Mg1 Mo2 N6 W1 (No. 160) was studied in r2SCANh, where its average volume per atom equals 9 Å^3/atom.